ordered Ge0.5Si0.5O2 (I-4, No. 82) (fixed SnSiO4 cell) was studied in PET-MAD-S 1.6 (machine-learned potential), where its lowest ω_opt(Γ) (< 0 if imaginary) equals 107.5 1/cm. Within PBE+D3(BJ), Sn3MgO4 (Amm2, No. 38) (biaxially strained by +1.6% in the (001) plane) is found to have a lowest ω_opt(Γ) (< 0 if imaginary) of 74.54 1/cm and a mean clamped-ion dielectric constant of 6.342.